Ge3C2 [Imm2] by HSE06 → density of states within about 0.2 eV of the Fermi level 0.028 states/eV per atom